rVV10 predicts that rhombohedral titanium gallium oxide (TiGa3O6) (R3) (remark: doubtful: it includes the strain energy of another functional's geometry) has a mixing energy relative to Ga2O3 and Ti2O3 in the R-3c structure of 64.28 meV atom⁻¹.
optB88-vdW gives rhombohedral titanium gallium oxide (TiGaO3) (R3c) (remark: doubtful: it includes the strain energy of another functional's geometry) a mixing energy relative to Ga2O3 and Ti2O3 in the R-3c structure of 115.0 meV atom⁻¹.